1. ordered PtSe0.25S1.75 (space group P3m1), ultrathin sheet, 3 layers thick: PBE+D3(BJ) calculated minimum direct band gap 0.757 eV
2. (100) ordered In0.2Ga0.8As surface (space group Imm2), 8.3 Å slab: HSEsol ionization energy 5.44 eV
3. ScInAl2O6 (space group R3): DFT-PBE (remark: doubtful: it includes the strain energy of another functional's geometry) enthalpy of mixing ΔH_mix from the R3c end members ScAlO3 and InAlO3 5.474 meV per atom
4. (110) B2 W0.5Mo0.5 surface, 13.5 Å slab: DFT-PBE average nearest-neighbour interatomic distance 2.695 angstrom, slab thickness between the outermost nuclei 11.10 angstrom, shortest interatomic contact 2.654 angstrom
5. (100) NiSi surface (space group Pmmn), 9.0 Å slab: WC density of states within about 0.2 eV of the Fermi energy 0.392 states/eV per atom
6. (11-20) ordered Mg0.5Zn0.5Te surface (space group P3m1), 8.8 Å slab: HSE06@PBE calculated minimum direct band gap 3.066 eV
7. GaAl2In3Sb6 (space group C2): DFT-PBEsol (remark: doubtful: the gap is so narrow that the bands may be inverted) direction-averaged hole mass m_h (harmonic mean) 0.042 m_e
8. ZnCd2SeTe2 (space group Imm2): DFT-r2SCAN average volume per atom 30.7 Å^3/atom
9. (11-20) GaAlO3 surface (space group R3c), 9.7 Å slab: DFT-PBE ionization energy 7.06 eV
10. (001) pyrite-type AuSb2 surface, 10.0 Å slab: MACE-MPA-0 (machine-learned potential) surface energy γ 0.35 J m-2
11. Co, (001) film, about 14 Å thick, with Ni for the outermost Co: LDA (VWN) net magnetization 1.36 Bohr magnetons per atom
12. ordered Al0.5Ga0.5VSe4 (space group C2): DFT-PBE (remark: doubtful: it includes the strain energy of another functional's geometry) E_form -0.49 eV per atom
13. (10-10) AlCo surface (space group P63/mmc), 9.3 Å slab: DFT-PBE (remark: doubtful: it includes the strain energy of another functional's geometry) surface energy γ 1.13 J m-2
14. Cd2MgSeTe2 (space group P3m1): DFT-PBE elastic Debye temperature θ_D 176.0 K
15. Ti3ZrS5O3 (space group Amm2): DFT-PBEsol E_form -1.88 eV per atom
16. (110) HfSiO4 surface (space group F-43m), 5.9 Å slab: DFT-HSE06 electron affinity 2.76 eV
17. CrMo2TaN4 (space group P3m1), neutral Cr-site vacancy (V_Cr), supercell of 32 atoms: AM05 (remark: doubtful: the cells may be in different spin or electronic states, so their differences needn't come from the stated change) density of states within about 0.4 eV of the Fermi energy 0.323 states/eV per atom, spin polarization around the Fermi energy 11.51 %, net magnetic moment of the simulation cell (spin only) 2.357 μ_B, largest single-site spin moment (m_max) 0.730 μ_B
18. brucite-type H2ZnO2, ultrathin sheet, 3 layers thick: HSE06@PBE calculated bandgap energy 4.22 eV
19. V2TaB6 (space group R-3m): DFT-r2SCAN average volume per atom 8.3 Å^3/atom
20. PtBaSb3 (space group Fmm2): MACE-MPA-0 (machine-learned potential) (remark: doubtful: it relaxed to a cell whose proportions differ from the given one's by over 8%) average volume per atom 28.8 Å^3/atom
21. WS3 (space group P4/ncc), ultrathin sheet, 1-layer: HSE06@PBE calculated bandgap energy 1.63 eV
22. Ga2Li3 (space group R-3m), Al-for-Ga substitution (Al_Ga), on 1 of 14 sublattice sites: DFT-PBEsol length of lattice vector a 4.347 angstrom, cell length c 13.82 angstrom, ⟨d⟩ from the doped site to its 14 NNs 2.883 angstrom, relative change in volume per atom 0.479 %
23. (010) FeTeS surface (space group Pmn21), 4.9 Å slab: DFT-PBE (remark: doubtful) average nearest-neighbour interatomic distance 2.197 angstrom, slab thickness between the outermost nuclei 6.091 angstrom, shortest interatomic contact 2.103 angstrom
24. W3MoSi8 (space group P2/m): DFT-PBEsol length of lattice vector a 4.518 angstrom, b 4.530 angstrom, cell length c 7.834 angstrom
25. (10-10) NiAs-type BiNi surface, 3.6 Å slab: DFT (LDA) surface energy γ 1.04 J m-2
26. ordered Hf0.5Ti0.5O2 (space group Pmc21): DFT-PBEsol average volume per atom 18.3 Å^3/atom
27. GaIn2Se3 (space group P1), Sn-for-Ga substitution (Sn_Ga) (site 2 of 2), on 1 of 6 sublattice sites: PBE+D3(BJ) calculated largest energy gap near the Fermi level 0.208 eV, calculated occupied-unoccupied gap 0.000 eV
28. RuO2 (space group P42/mnm), (100) surface, 4.5 Å film: DFT-PBEsol average nearest-neighbour interatomic distance 1.888 angstrom, slab thickness between the outermost nuclei 3.967 angstrom, shortest interatomic contact 1.885 angstrom
29. Laves phase Bi2K, neutral Bi-site vacancy (V_Bi), supercell of 24 atoms: revPBE (remark: doubtful: the k-mesh, or the interpolation on it, may be too coarse) density of states within about 0.4 eV of the Fermi energy 0.323 states/eV per atom
30. (11-20) Y3C2I surface (space group P-3m1), 5.6 Å slab: HSEsol calculated bandgap energy 0.28 eV
31. (100) RuWO4 surface (space group Cmmm), 13.5 Å slab: DFT-PBEsol electron work function 5.68 eV
32. HfMoSi (space group Pnma), (100) surface, 10.4 Å film: DFT-PBEsol density of states within about 0.2 eV of the Fermi energy 0.648 states/eV per atom